Formula & Symmetry & Theory & Result \\
\hline
Ti6TeSe5 & Cmm2 & r²SCAN+D3(BJ) & mean distance from Se to its 5 nearest neighbours 2.608 Å \\
Ge5Se5S & Cm & PBEsol & mean distance from Se to its 5 nearest neighbours 2.710 Å; mean distance from S to its 5 nearest neighbours 2.633 Å \\
orthorhombic Nb$_9$TeSe$_5$ & Fmm2 & r²SCAN+D3(BJ) & mean distance from Se to its 5 nearest neighbours 2.699 Å \\